crystal & space group & method & maximum local moment m_max [μ_B] & magnetization [T] & magnetic energy difference ΔE = E_other − EFM (lowest-energy other order) [meV per magnetic atom] \\
\hline
triclinic K₃NiO₂(O₂) & P1̄, #2 & r²SCAN+U & 0.69 & 0.09 & 5.6 \\